* PtPdGe$_2$ in P2$_1$, no. 4: optB88-vdW D(E) averaged from about 0.4 eV below to about 0.4 eV above E$_F$ 0.315 states/eV per atom
* TiAs in P6$_3$/mmc, no. 194, neutral vacancy on the As sublattice (site 2 of 2), 32-atom cell: DFT (PBE) D(E) averaged from about 0.4 eV below to about 0.4 eV above E$_F$ 0.636 states/eV per atom
* NbMoS$_2$Se$_2$ in P$\bar{6}$m2, no. 187: DFT (LDA) (remark: doubtful) D(E) averaged from about 0.4 eV below to about 0.4 eV above E$_F$ 0.412 states/eV per atom
* Sn$_2$PbSi in P2$_1$/m, no. 11, substitutional Ga on the Pb site, 1 in 8: DFT (LDA) D(E) averaged from about 0.4 eV below to about 0.4 eV above E$_F$ 0.194 states/eV per atom
* ordered Ta$_{0.5}$Nb$_{0.5}$N in P$\bar{6}$, no. 174, substitutional C on the N site, 5.56% C: DFT (PBE) D(E) averaged from about 0.4 eV below to about 0.4 eV above E$_F$ 0.100 states/eV per atom
* Sn2Si3C4Ge in Cm, N substituting for C (site 4 of 4), 1 in 12: AM05 D(E) averaged from about 0.4 eV below to about 0.4 eV above E$_F$ 0.161 states/eV per atom
* IrNiAs in P4/nmm, no. 129: DFT (PBE) (remark: doubtful: the average over energy may be far from the value at the Fermi level itself, and can even change the other way) D(E) averaged from about 0.4 eV below to about 0.4 eV above E$_F$ 0.257 states/eV per atom
* Cu$_2$Al$_3$ in P$\bar{3}$m1, no. 164, substitutional Pt on the Cu site, 1 in 12: WC D(E) averaged from about 0.4 eV below to about 0.4 eV above E$_F$ 0.263 states/eV per atom
* WTi4C5 in R-3m, S substituting for C (site 2 of 3), 20% S: DFT (PBE) D(E) averaged from about 0.4 eV below to about 0.4 eV above E$_F$ 0.451 states/eV per atom
* CoNiCuPd in Pmm2, no. 25: DFT (LDA) D(E) averaged from about 0.4 eV below to about 0.4 eV above E$_F$ 1.111 states/eV per atom, spin polarisation near the Fermi level -54.16 %, largest atomic spin magnetic moment 1.784 μB
* Fe$_2$CoPt in Pmm2, no. 25: vdW-DF-cx D(E) averaged from about 0.4 eV below to about 0.4 eV above E$_F$ 0.752 states/eV per atom, spin polarisation near the Fermi level -52.09 %, largest atomic spin magnetic moment 2.850 μB
* CoNiSi$_4$ in R$\bar{3}$m, no. 166: DFT (LDA) D(E) averaged from about 0.4 eV below to about 0.4 eV above E$_F$ 0.183 states/eV per atom